First-principles data

Within rev-vdW-DF2, the point defect Pb(Ba) in ordered Ba0.5Ca0.5TiO3 (Amm2) (1 in every 4 substituted) is found to have a calculated maximum bandgap in the neighbourhood of the Fermi energy of 2.255 eV and a calculated HOMO-LUMO gap of 2.255 eV.

Within DFT (PBEsol), HfZr2GeO8 (Pmmm) is found to have a ρ of 6.528 g cm⁻³, an average nearest-neighbor distance of 2.014 Å, an a of 3.150 Å, a unit-cell parameter b of 6.691 Å, a c lattice constant of 6.778 Å and an avg. distance from Zr to its 6 NNs of 2.089 Å.

Within DFT (PBEsol), a (10-10)-oriented surface of AuZnGa (P-62m) (film thickness 12.5 Å) is found to have a surface energy γ of 0.97 J m-2.

A neutral Al-on-In antisite in CdInAlO4 (R3m) (28-atom cell, from the pure elements) was studied in DFT (PBE) (remark: doubtful: it includes the strain energy of another functional's geometry), where its energy of formation equals -2.92 eV.